Computed values

r2SCAN+rVV10 predicts that C8H18N3OP (P-1) has a per-atom electron population of the occupied O(2p) states of 5.0, a VBM-referenced center of mass of the occupied O 2p partial DOS of -2.38 eV, a per-atom electron population of the occupied N(2p) states of 3.9 and a VBM-referenced center of mass of the occupied N 2p partial DOS of -3.43 eV. r2SCAN gives TbOsB4 (No. 55) a per-atom electron population of the occupied Tb(5d) states of 2.1, an occupied Tb 5d band center relative to the Fermi level of -4.54 eV, a per-atom electron population of the occupied Os(5d) states of 6.7, an occupied Os 5d band center relative to the Fermi level of -3.70 eV, a per-atom electron population of the occupied B(2p) states of 2.5 and an occupied B 2p band center relative to the Fermi level of -5.13 eV.